According to DFT-PBEsol, Co10Fe3Pd (P3m1) has a cell volume per atom of 10.9 Å³/atom.
At the DFT-PBE level, NaSbTe2 (P4/mmm) shows a cell volume per atom of 31.4 Å³/atom.